Computed values

Ta7LaO19 (No. 188) by r²SCAN => highest phonon frequency 991 cm-1, mean phonon frequency 375 cm-1, Debye temperature of the mean phonon frequency 719 K, widest phonon gap 45 cm-1, zero point energy 69.7 meV/atom, isochoric specific heat at 298 K 0.295 J/(g K)